cubic In₂O₃, N–H complex (N_O–Hᵢ), total magnetic moment 1 μB for q = +3 and 0 μB for q = +2, metastable configuration at q = +2 by HISS (remark: it has rearranged away from the named sites; one charge is never the lowest (negative U); the pair isn't bound at some charges; the host also self-traps holes; such values missed their lab check) → photon energy of vertical emission on hole capture at charge +2, if radiative 0.45 eV, vertical hole photoionization energy of the defect in charge state +3 3.54 eV
zinc-blende CdTe in F-43m, Re on Cd's site, net spin 1 μB at charge +2 and 0 μB at charge +1 by HSE06 (remark: such energies were too low in their lab check) → Eem for electron capture at q = +2 (vertical, if radiative) 1.03 eV, vertical photoionization energy for electron emission from charge state +1 1.39 eV, photon energy of vertical emission on hole capture at charge +1, if radiative 0.12 eV, vertical hole photoionization energy of the defect in charge state +2 0.48 eV
3C-SiC, Be substitutional on Si (BeSi), N↑ − N↓ equivalent to 1 μB at q = -1 and 0 μB at q = -2 by DD-r2SCAN (remark: such values missed their lab check) → Eem for electron capture at q = -1 (vertical, if radiative) 0.40 eV, vertical photoionization energy for electron emission from charge state -2 1.78 eV, photon energy of vertical emission on hole capture at charge -2, if radiative 0.82 eV, vertical hole photoionization energy of the defect in charge state -1 2.20 eV
monoclinic HfO₂ in P2₁/c, W–vacancy complex (WHf–VO), oxygen site having 3 hafnium neighbours, mean distance 2.08 Å, excess of spin-up over spin-down worth 1 μB at charge +3 and 2 μB at charge +2 by HSE06 (remark: the spin is unsure; the pair isn't bound at some charges; such energies were too low in their lab check) → Eem for electron capture at q = +3 (vertical, if radiative) 1.77 eV, vertical photoionization energy for electron emission from charge state +2 3.87 eV
α-quartz SiO2 in P3221, Al on Si's site next to C on Si's site, net spin 1 μB at charge 0 and 0 μB at charge -1 by HISS (remark: such values missed their lab check) → Eem for electron capture at q = 0 (vertical, if radiative) 3.57 eV, vertical photoionization energy for electron emission from charge state -1 8.23 eV, photon energy of vertical emission on hole capture at charge -1, if radiative 0.74 eV, vertical hole photoionization energy of the defect in charge state 0 5.41 eV
β-Si₃N₄ in P6₃/m, Si–H complex (Si_N–Hᵢ), 3-fold Si-coordinated N site, mean distance 1.74 Å, total magnetic moment 0 μB for q = +2 and 1 μB for q = +1, metastable configuration for q = +2 by HISS (remark: one charge is never the lowest (negative U); the pair isn't bound at some charges; such values missed their lab check) → Eem for electron capture at q = +2 (vertical, if radiative) 2.84 eV, vertical photoionization energy for electron emission from charge state +1 6.26 eV, photon energy of vertical emission on hole capture at charge +1, if radiative 0.36 eV, vertical hole photoionization energy of the defect in charge state +2 3.79 eV
rock-salt MgO, O vacancy defect (VO), N↑ − N↓ equivalent to 0 μB at q = +2 and 1 μB at q = +1 by HISS (remark: such values missed their lab check) → Eem for electron capture at q = +2 (vertical, if radiative) 3.26 eV, vertical photoionization energy for electron emission from charge state +1 5.93 eV, photon energy of vertical emission on hole capture at charge +1, if radiative 1.88 eV, vertical hole photoionization energy of the defect in charge state +2 4.55 eV
alpha-Al₂O₃ in R3̄c, Tc substitutional on Al (TcAl), N↑ − N↓ equivalent to 2 μB at q = 0 and 1 μB at q = -1 by DD-r2SCAN (remark: such values missed their lab check) → Eem for electron capture at q = 0 (vertical, if radiative) 2.46 eV, vertical photoionization energy for electron emission from charge state -1 4.73 eV, photon energy of vertical emission on hole capture at charge -1, if radiative 5.42 eV, vertical hole photoionization energy of the defect in charge state 0 7.69 eV
wurtzite AlN in P63mc, Mg on Al's site next to interstitial H, net spin 1 μB at charge -1 and 0 μB at charge -2 by DD-r2SCAN (remark: one charge is never the lowest (negative U); the pair isn't bound at some charges; such values missed their lab check) → Eem for electron capture at q = -1 (vertical, if radiative) 1.62 eV, vertical photoionization energy for electron emission from charge state -2 4.58 eV, photon energy of vertical emission on hole capture at charge -2, if radiative 2.07 eV, vertical hole photoionization energy of the defect in charge state -1 5.03 eV
rutile GeO₂, vanadium substitutional on Ge, N↑ − N↓ equivalent to 0 μB at q = +1 and 1 μB at q = 0 by DD-r2SCAN (remark: such values missed their lab check) → Eem for electron capture at q = +1 (vertical, if radiative) 2.79 eV, vertical photoionization energy for electron emission from charge state 0 4.86 eV, photon energy of vertical emission on hole capture at charge 0, if radiative 0.14 eV, vertical hole photoionization energy of the defect in charge state +1 2.21 eV
rutile TiO₂, Au substitutional on Ti (AuTi), spin moment 1 μB at q = 0, 0 μB at q = -1, metastable structure at q = 0 and -1 by DD-r2SCAN (remark: one charge is never the lowest (negative U); depends on the cell's size; the host also self-traps holes; a lower state was found; such values missed their lab check) → photon energy of vertical emission on hole capture at charge -1, if radiative 0.90 eV, vertical hole photoionization energy of the defect in charge state 0 2.56 eV
hexagonal La₂O₃ in P3̄m1, Ni substitutional on La (NiLa), N↑ − N↓ equivalent to 3 μB at q = 0 and 2 μB at q = -1 by DD-r2SCAN (remark: the host also self-traps holes; such values missed their lab check) → photon energy of vertical emission on hole capture at charge -1, if radiative 0.63 eV, vertical hole photoionization energy of the defect in charge state 0 3.43 eV